{"compound": "LiTlSeO4", "space_group": "P63", "method": "HSE06 hybrid DFT", "theoretical band-gap energy [eV]": 5.39}
{"compound": "Ho2Si2O7", "space_group": "P-1", "method": "r2SCAN meta-GGA", "avg. Bader charge (Ho) [e]": 2.28, "avg. Bader charge (Si) [e]": 3.31, "avg. Bader charge (O) [e]": -1.60}
{"compound": "VMo4Al", "space_group": "C2/m", "method": "r2SCAN meta-GGA", "L*": 81, "a* coordinate in CIELAB color space": 1, "b* coordinate in CIELAB colour space": 1, "metric chroma C*ab": 2}
{"compound": "RbCeCu2F8", "space_group": "I422", "method": "r2SCAN+U", "local magnetic moment on Ce [μ_B]": -0.80, "local magnetic moment on Cu [μ_B]": 0.71, "local magnetic moment on F [μ_B]": 0.05}
{"compound": "NaLi2Sb3S6", "space_group": "C2/m", "method": "HSE06 hybrid DFT", "theoretical minimum direct band gap [eV]": 1.61, "theoretical energy gap including spin-orbit interaction [eV]": 1.39, "theoretical SOC-corrected minimum direct gap [eV]": 1.54}
{"compound": "Sc2Rh4GaSn", "space_group": "R-3m", "method": "r2SCAN meta-GGA", "Drude plasma frequency [eV]": 3.82, "rms band velocity at the Fermi level [×10⁵ m/s]": 3.36, "product of electrical resistivity ρ and carrier mean free path λ [×10⁻¹⁶ Ω m²]": 13.5, "ħω_p,min [eV]": 3.80, "maximum plasma energy ħω_p [eV]": 3.88, "ρλ along the most favorable axis [×10⁻¹⁶ Ω m²]": 13.3}
{"compound": "FeCo2", "space_group": "C2/m", "method": "r2SCAN meta-GGA", "average volume per atom [A^3/atom]": 11.3}
{"compound": "Li2MnCl5", "space_group": "Cm", "method": "r2SCAN+U", "heat of formation [eV atom⁻¹]": -1.62}
{"compound": "C5H6AgN3O2", "space_group": "Fdd2", "method": "r2SCAN+rVV10", "first-order pressure coefficient of the electronic gap [meV/GPa]": -124, "theoretical dE_g/d ln V [eV]": 2.02, "theoretical volume deformation potential of the minimum direct band gap [eV]": 2.02, "K [GPa]": 16.3}
{"compound": "La8CoCu2", "space_group": "C2/m", "method": "r2SCAN meta-GGA", "single-crystal elastic constant C46 [GPa]": 2.2}
{"compound": "Tl3AgF6", "space_group": "C2/m", "method": "r2SCAN meta-GGA", "theoretical band-gap energy [eV]": 2.22}
{"compound": "CaYMg6", "space_group": "Amm2", "method": "r2SCAN meta-GGA", "avg. Bader charge (Ca) [e]": 1.22, "avg. Bader charge (Y) [e]": 1.03, "avg. Bader charge (Mg) [e]": -0.37}
{"compound": "KCeUS4", "space_group": "Imma", "method": "r2SCAN+rVV10 shifted to the HSE06 gap", "na(589 nm)": 2.19, "n (E ∥ b, λ = 589 nm)": 2.07, "real part of the refractive index for E ∥ c at 589 nm": 2.10}
{"compound": "Hf2Zn2Al", "space_group": "Cmmm", "method": "r2SCAN meta-GGA", "single-crystal elastic constant C44 [GPa]": 70.4, "single-crystal elastic constant C55 [GPa]": 96.7, "single-crystal elastic constant C66 [GPa]": 92.4}
{"compound": "BaNi5Sb3", "space_group": "Cmcm", "method": "r2SCAN meta-GGA", "hyperbolic bandwidth [eV]": 0.00, "mean interband ε″ (800–2500 nm)": 36}
{"compound": "ScMg2CSb", "space_group": "P4/mmm", "method": "r2SCAN meta-GGA", "avg. Bader charge (Sc) [e]": 1.65, "avg. Bader charge (Mg) [e]": 1.63, "avg. Bader charge (C) [e]": -2.77, "avg. Bader charge (Sb) [e]": -2.13}